Computed values

r²SCAN+rVV10 run on Si(001) surface with a 2×1 surface unit cell and H termination, neutral S atom on Si's site, lateral cell area of 2.36 nm² (remark: this method missed its lab check) finished: third-layer segregation energy between the dimer rows, referenced to the ninth layer, negative if favourable = 0.16 eV, energy of the atom in the fourth layer between the dimer rows relative to the ninth layer = 0.09 eV, segregation energy from layer 9 to layer 4 (beneath a dimer row), negative if favorable = 0.03 eV, layer-9-to-layer-6 segregation energy, negative values favour segregation = -0.01 eV, segregation energy from the ninth atomic layer to the top atomic layer, with that site's H gone to the gas as ½ H2 (negative if favourable) = -1.24 eV
rev-vdW-DF2 run on bare α-quartz SiO2(0001), closed by siloxane bridges, band of the antisymmetric Si-O stretch of O bonded to Hf and two Si (the higher in wavenumber of 2 such; one mode per cell) at the reacting site after the step HfCl4 → HfCl3* + Cl*, A_cell = 1.4 nm² (remark: such values missed their lab check in r2SCAN+rVV10; the product may have lower forms) finished: vibrational frequency in the harmonic approximation = 1031 cm^-1
r²SCAN+rVV10 run on wurtzite-structure AlN containing 16.7 at.% magnesium and 16.7 at.% germanium relative to total cations, fully relaxed Al₃₂Mg₈Ge₈N₄₈ supercell, one special quasi-random structure finished: average AIM (Bader) charge of Al = 2.50 e, average AIM (Bader) charge of Mg = 1.69 e, average AIM (Bader) charge of Ge = 2.06 e, average AIM (Bader) charge of N = -2.29 e
HSE06//r²SCAN+rVV10 run on 4H-SiC(0001), with one H on each top Si atom, after adsorbing 6.1 O per nm², removal of one surface atom as Si(g), A = 0.98 nm² per surface cell (remark: not checked against measurements; a rebuilt layer, which a real surface needn't reach; an upper bound; on the hexagonally stacked one of this polytype's two terraces; this coverage is unstable against its neighbours, or a lower structure was missed) finished: removal energy at the easiest site found, with any ligands taken from the surface = 11.19 eV
LAK on r²SCAN geometries run on amorphous ternary oxide containing indium and gallium in a mole ratio of 3 to 1, O atom (bonded to 2 In and 1 Ga; 2.84 Å from the defect) at an O vacancy (charge 0; the missing O was bonded to 2 In and 1 Ga; nearest metals Ga at 1.6 Å, In at 2.0 Å, In at 2.2 Å, Ga at 3.0 Å and In at 3.5 Å) (remark: such values missed their lab check; a learned potential made the glass) finished: oxygen-17 quadrupolar coupling C_Q = 4.93 MHz
DFT-r2SCAN run on a-InGaZnO₄ obtained at a quenching rate of 270 K ps⁻¹, O atom (neighbours Zn at 1.92 Å (which has 5 O), Zn at 1.97 Å (4 O), In at 2.02 Å (5 O); 3.97 Å from the defect) at an O vacancy holding one H (charge -1; as H on metal; the missing O was bonded to 1 In, 1 Ga and 1 Zn; nearest metals Zn at 1.5 Å, Ga at 2.0 Å, In at 2.8 Å, In at 3.2 Å and Ga at 3.3 Å) (remark: not checked against measurements; a learned potential made the glass; it may ionize in a larger cell; metals trap two of the electrons, and in HSE06 such forms are almost never as stable as charge +1; without the cell's charged background, about 0.2 eV higher per unit of positive charge; with the core hole its sign may differ) finished: initial-state O 1s core-level shift (CLS) from the mean O binding energy in the defect-free film = -0.57 eV, O 1s binding energy shift in the initial-state approximation, relative to the same atom without the defect = -0.82 eV
a collision-limit estimate on ωB97M-V//PBE0-D3(BJ) run on the gas-phase reaction SiCl(NH2)3 → Si(NH2)3 + Cl (remark: not checked against measurements) finished: log₁₀ of the upper-bound high-pressure-limit rate coefficient in s⁻¹ at 200 °C = -38.7, log₁₀ of the upper-bound high-pressure-limit rate coefficient in s⁻¹ at 300 °C = -29.0, log₁₀ of the upper-bound high-pressure-limit rate coefficient in s⁻¹ at 400 °C = -22.1
DFT-r2SCAN run on MoSi₂ (space group I4/mmm, no. 139), C11b-type, stress-relaxed [001] tensile test, constant hydrostatic P = 8 GPa, stress and strain referenced to the unstretched crystal at P finished: [100] lateral strain at a longitudinal tensile strain of 1% = -0.2 %, [100] lateral strain at a longitudinal tensile strain of 2.5% = -0.5 %, [100] lateral strain at a longitudinal tensile strain of 5% = -0.9 %, [100] lateral strain at a longitudinal tensile strain of 7.5% = -1.4 %, [100] lateral strain at a longitudinal tensile strain of 10% = -1.8 %
r²SCAN+rVV10 run on bare (0001)-oriented α-Al₂O₃ substrate, reaction CCTBA → CO* + C11H10Co2O5* (dissociative adsorption), lateral cell area of 1.37 nm² finished: TS distance between the Co and O atoms that become bonded = 2.52 angstrom, TS distance between the C and Al atoms that become bonded = 2.11 angstrom, TS bond length of the Co–C bond that is cleaved = 3.12 angstrom, lower limit of the transition-state imaginary frequency = 39 cm^-1
DLPNO-CCSD(T)/CBS//B3LYP-D4 plus ωB97M-V/SMD solvation run on cleavage of the Ge–Si bond by aqueous F⁻ in the GeH₃-SiH₃ cluster model of SiGe, direct reaction in 1 M etchant without forming an adduct, 3 extra explicit solvent waters (remark: this method missed its lab check) finished: Gibbs free energy of association of the separated reactants into the reactant complex at 25 °C = 35.6 kJ/mol, Gibbs energy of the first intermediate relative to the separated reactants (with the bond broken and a new group on the center, 25 °C) = 173.1 kJ/mol, Gibbs energy of the 2nd intermediate with respect to the infinitely separated reactants at 25 °C (bond ruptured, new group attached to the centre) = 171.3 kJ/mol, relative Gibbs energy of the third transition state (hydrogen transfer, 25 °C, separated reactants = 0) = 181.6 kJ/mol, Gibbs free energy of the product complex relative to the separated reactants at 25 °C = 52.2 kJ/mol
harmonic transition-state theory on RPBE//rev-vdW-DF2 run on Al(CH₃CH(CH₂)CH₃)* → Al* + CH₃CH(CH₂)CH₃* on Al/Sc-terminated Al₃Sc(111) finished: base-10 logarithm of the forward reaction rate constant in s⁻¹ at 200 °C = -0.8, base-10 logarithm of the forward reaction rate constant in s⁻¹ at 300 °C = 1.6, base-10 logarithm of the forward reaction rate constant in s⁻¹ at 400 °C = 3.3, log10 k_b (s⁻¹ per site, unit coverages) at 300 °C = 7.1
CCSD(T)//ωB97X-D3(BJ) run on gas-phase dissociative electron attachment e⁻ + MeCHO → HCO + CH3⁻, parent molecule: acetaldehyde (remark: not checked against measurements) finished: thermochemical reaction threshold ΔE(0 K) = 3.49 eV
B2GP-PLYP-D3(BJ)//ωB97X-D3(BJ) run on gas-phase DI channel e⁻ + RuO₂I → 2e⁻ + RuOI⁺ + O (remark: not checked against measurements; a ground state's spin is unsure) finished: thermochemical reaction threshold ΔE(0 K) = 14.30 eV
RPBE run on NiAl (space group Pm-3m, no. 221), (100) equi-biaxial tensile straining with free Poisson relaxation perpendicular to the plane finished: mean in-plane Cauchy stress at a biaxial strain of 0.8% = 1.25 GPa, mean in-plane Cauchy stress at a biaxial strain of 2% = 3.26 GPa, mean in-plane Cauchy stress at a biaxial strain of 4% = 6.58 GPa, mean in-plane Cauchy stress at a biaxial strain of 6% = 9.77 GPa
ωB97M-V/C-PCM//B3LYP-D4 run on HF-assisted hydrolysis of the Si–Si bond in the silicon cluster model Si(SiH₃)(OH)₂-SiH₃ in aqueous solution, direct reaction in 1 M etchant without forming an adduct, 3 extra explicit solvent waters (remark: this method missed its lab check) finished: Δ‡G at 25 °C (greatest increase from the reactants or any preceding local minimum) = 112.5 kJ/mol, log10 of the reaction rate per bond in 1/s from the Eyring equation at 25 °C with 1 M etchant = -6.9
scalar-relativistic CCSD(T) run on isolated Be⁰–Lu⁰ atom pair, lowest electronic state found, relative to the separated-atom limit (remark: not checked against measurements) finished: pair interaction energy at an interatomic distance of 2.4 Å = -0.272 eV
ωB97M-V//ωB97X-D3(BJ) run on the gas-phase dissociation CuCp(OH)⁺ → Cu(OH) + Cp⁺ (remark: not checked against measurements; the double hybrid and the other functionals disagree) finished: dissociation energy D_0 = 2.14 eV
optB88-vdW//rev-vdW-DF2 run on the reaction Ru(Me-amd)(CO)* → Ru(CO)* + Me-amd* on Ru(0001), Me-amd: N,N'-dimethylacetamidinate (remark: the same calculation in rev-vdW-DF2 missed its lab check) finished: activation barrier relative to the adsorbed reactant = 0.50 eV
PBE0-D3(BJ)/SMD//B3LYP-D4 run on aqueous cleavage of the Si-O bond of Si(CH3)3-OSi(OH)3 (a cluster model of a silylated oxide or low-k film) by F⁻ with NH4⁺, 3 additional explicit water molecules, 1 M preassociated etchant, associative pathway (remark: this method missed its lab check; the change with temperature is unreliable) finished: common logarithm of the transition-state theory (TST) rate per bond per second with 1 molar pre-associated etchant at 80 °C = -2.3
PBE0-D3(BJ)//ωB97X-D3(BJ) run on gas-phase dissociative electron attachment e⁻ + SiF2(NEt2) → SiF2 + NEt2⁻ (remark: not checked against measurements) finished: thermochemical reaction threshold ΔE(0 K) = 1.50 eV
HSE06 on r²SCAN geometries run on amorphous In-Ga-Zn-O (In:Ga:Zn = 2:1:3), O atom (bonded to 2 In and 1 Zn; to 3 In and 1 Zn without the defect; 2.79 Å from the defect) at an O vacancy (charge 0; the missing O was bonded to 1 In, 2 Ga and 1 Zn; nearest metals Ga at 1.5 Å, In at 1.9 Å, Zn at 2.0 Å, Ga at 2.4 Å and In at 3.2 Å) (remark: such values missed their lab check; a learned potential made the glass) finished: oxygen-17 quadrupolar coupling C_Q = 3.44 MHz
optB88-vdW//rev-vdW-DF2 run on cyclo[CCCH₂CH₂CHCHCHCH₂]* + O* → cyclo[CCCH₂CH₂CCHCHCH₂]* + OH* on Rh(211) (remark: the same calculation in rev-vdW-DF2 missed its lab check) finished: transition-state energy relative to the separately adsorbed reactants = 1.80 eV
r²SCAN+rVV10 run on Si(001) 2×1 surface with the first layer replaced by Ge, without co-adsorbates, reaction H* + H* → H2(g) (recombinative desorption) at neighbouring atoms of two dimers in one row (Ge-H and Ge-H), lateral cell area of 2.36 nm² (remark: a state with two lone dangling bonds may have a lower, spin-polarized form) finished: zero-point correction to ΔE_rxn, to the separated products = -0.14 eV
transition-state theory on optB88-vdW//r²SCAN+rVV10 run on a-Ta₂O₅ (4.7 OH/nm²), reaction [C2H5O]* + Ru(EtCp)2 → EtCp* + [C2H5O]Ru(EtCp) (Ru(EtCp)2 = bis(ethylcyclopentadienyl)ruthenium) at a full inhibitor layer of ethanol (bound by EtOH + OH* → C2H5O* + H2O; 4.7 per nm²), less one molecule per cell,, supercell area 1.27 nm², p_gas = 10 Pa (remark: not checked against measurements; no saddle was found; one patch of a glass that a learned potential made; the products lie above the transition state; the slab has a lower form; with estimated vibrations) finished: base-10 logarithm of the per-site net rate in s⁻¹ at 150 °C, assuming no competing reactions = -25.3, base-10 logarithm of the per-site net rate in s⁻¹ at 250 °C, assuming no competing reactions = -19.8, base-10 logarithm of the per-site net rate in s⁻¹ at 350 °C, assuming no competing reactions = -16.1